Simulation summary

Ca2Cu4Mg (I4/mcm)
functional: HSE06
near-Fermi-level density of states (DOS, window half-width ≈ 0.4 eV): 0.380 states/eV per atom

A15 Nb3Pt (Pm-3n), Ru substituting for Pt, 25% Ru
functional: HSE06
near-Fermi-level density of states (DOS, window half-width ≈ 0.4 eV): 0.719 states/eV per atom

Co9Se8 (I4/mmm), neutral Co vacancy (7-fold site), 34-atom cell
functional: rev-vdW-DF2
near-Fermi-level density of states (DOS, window half-width ≈ 0.4 eV): 0.555 states/eV per atom

SrAgIn (P31m), Au substituting for Ag (next to 3 In and 6 Sr), 1 in 9
functional: HSE06
near-Fermi-level density of states (DOS, window half-width ≈ 0.4 eV): 0.502 states/eV per atom

NiTi2 (Fd-3m), substitutional Pt impurity at the Ni site (PtNi), 1 in every 8 substituted
functional: HSE03
near-Fermi-level density of states (DOS, window half-width ≈ 0.4 eV): 0.678 states/eV per atom

C3Mo2W (P-62m), substitutional Ge impurity at the C site (GeC), 1 in every 18 substituted
functional: HSE06
near-Fermi-level density of states (DOS, window half-width ≈ 0.4 eV): 0.168 states/eV per atom

Mg2PdZn5 (I4/mmm)
functional: PBEsol
near-Fermi-level density of states (DOS, window half-width ≈ 0.4 eV): 0.317 states/eV per atom

NbW3Se7Te (P3m1)
functional: optB86b-vdW
near-Fermi-level density of states (DOS, window half-width ≈ 0.4 eV): 0.284 states/eV per atom

Al5AsInN5 (P3m1), neutral Al vacancy (VAl) (site 4 of 5), simulation box of 36 atoms
functional: TM
near-Fermi-level density of states (DOS, window half-width ≈ 0.4 eV): 0.081 states/eV per atom

Pt2Sn3 (P63/mmc), substitutional Ni impurity at the Sn site (NiSn) (10-fold site), 16.7% Ni substitution
functional: HSE06
near-Fermi-level density of states (DOS, window half-width ≈ 0.4 eV): 0.274 states/eV per atom
spin polarisation near the Fermi level: -1.23 %
total magnetic moment per cell: 1.062 Bohr magnetons
maximum local spin moment: 1.011 Bohr magnetons

Ni2SbTe3 (P-3m1), substitutional Ga impurity at the Ni site (GaNi) (next to 6 Te), 1 in every 12 substituted
functional: PBEsol
near-Fermi-level density of states (DOS, window half-width ≈ 0.4 eV): 0.514 states/eV per atom

Ag9Au3Sn4 (P3m1)
functional: r2SCAN
near-Fermi-level density of states (DOS, window half-width ≈ 0.4 eV): 0.330 states/eV per atom

MgNi4Ti (F-43m), substitutional Cu impurity at the Ni site (CuNi), 1 in every 16 substituted
functional: optB88-vdW
near-Fermi-level density of states (DOS, window half-width ≈ 0.4 eV): 0.842 states/eV per atom

L11 CuPt, substitutional Ti impurity at the Cu site (TiCu), 1 in every 16 substituted
functional: HSE06
near-Fermi-level density of states (DOS, window half-width ≈ 0.4 eV): 0.349 states/eV per atom

Al5Ba5In (P-6m2), neutral H interstitial (H_i), simulation box of 33 atoms
functional: HSE06
near-Fermi-level density of states (DOS, window half-width ≈ 0.4 eV): 0.490 states/eV per atom

AgCuPt6Zn (Fmm2)
functional: HSE06
near-Fermi-level density of states (DOS, window half-width ≈ 0.4 eV): 0.559 states/eV per atom
enthalpy of mixing ΔH_mix from the Fmmm end members Pt6Cu2Zn and Pt6Ag2Zn: 12.51 meV per atom

Mg2Pd9Au (P4/mmm)
functional: HSE06
near-Fermi-level density of states (DOS, window half-width ≈ 0.4 eV): 0.617 states/eV per atom

keithconnite (Pd20Te7), substitutional Ag impurity at the Pd site (AgPd) (site 3 of 4), 1 in every 20 substituted
functional: HSE06
near-Fermi-level density of states (DOS, window half-width ≈ 0.4 eV): 0.330 states/eV per atom

NTi2Zr (Cmmm), substitutional Nb impurity at the Ti site (NbTi), 1 in every 18 substituted
functional: r2SCAN+D3(BJ)-ATM+SOC
near-Fermi-level density of states (DOS, window half-width ≈ 0.4 eV): 0.536 states/eV per atom

PtS2Se4Ta2, two-dimensional crystal
functional: LDA
near-Fermi-level density of states (DOS, window half-width ≈ 0.4 eV): 0.158 states/eV per atom

Ni9SbSi2 (P4/mmm), substitutional Co impurity at the Ni site (CoNi) (site 2 of 4), 5.56% Co substitution
functional: rVV10
near-Fermi-level density of states (DOS, window half-width ≈ 0.4 eV): 0.729 states/eV per atom

Ag2F8GaNi (Cmmm), substitutional Pd impurity at the Ag site (PdAg), 1 in every 4 substituted
functional: HSE06
near-Fermi-level density of states (DOS, window half-width ≈ 0.4 eV): 0.025 states/eV per atom
spin polarisation near the Fermi level: 28.04 %
total magnetic moment per cell: 1 Bohr magnetons
maximum local spin moment: 1.786 Bohr magnetons

Co2LaPSi (I4mm), neutral P vacancy (VP), simulation box of 25 atoms
functional: PBEsol
near-Fermi-level density of states (DOS, window half-width ≈ 0.4 eV): 0.819 states/eV per atom
total magnetic moment per cell: 0.000 Bohr magnetons
maximum local spin moment: 0.000 Bohr magnetons

AlHfO6Sr2 (Fm-3m)
functional: r2SCAN
near-Fermi-level density of states (DOS, window half-width ≈ 0.4 eV): 0.504 states/eV per atom

La3ScY12 (P4/mmm), substitutional Ba impurity at the La site (BaLa) (site 2 of 2), 1 in every 6 substituted
functional: PBEsol
near-Fermi-level density of states (DOS, window half-width ≈ 0.4 eV): 1.575 states/eV per atom

CSiV2 (P63/mmc), neutral C-on-Si antisite defect (C_Si), simulation box of 32 atoms
functional: PBEsol
near-Fermi-level density of states (DOS, window half-width ≈ 0.4 eV): 0.613 states/eV per atom

Cu7BiO12 (Im-3), neutral Cu vacancy (4-fold site), 40-atom cell
functional: HSE06
near-Fermi-level density of states (DOS, window half-width ≈ 0.4 eV): 0.253 states/eV per atom

Mo2P3 (P-6m2), neutral Mo vacancy (VMo), simulation box of 35 atoms
functional: PBEsol
near-Fermi-level density of states (DOS, window half-width ≈ 0.4 eV): 0.298 states/eV per atom

La3Y5S8 (R-3m)
functional: HSEsol
near-Fermi-level density of states (DOS, window half-width ≈ 0.4 eV): 0.417 states/eV per atom

AlC2GaTa4 (P-6m2)
functional: r2SCAN
near-Fermi-level density of states (DOS, window half-width ≈ 0.4 eV): 0.314 states/eV per atom

La3Ti4O12 (Amm2), neutral H interstitial, 38-atom cell
functional: r2SCAN
near-Fermi-level density of states (DOS, window half-width ≈ 0.4 eV): 0.302 states/eV per atom

Al6CuRu3 (Amm2), neutral Al-on-Ru antisite defect (AlRu) (next to 9 Al, 4 Cu and 1 Ru), simulation box of 30 atoms
functional: HSE06
near-Fermi-level density of states (DOS, window half-width ≈ 0.4 eV): 0.198 states/eV per atom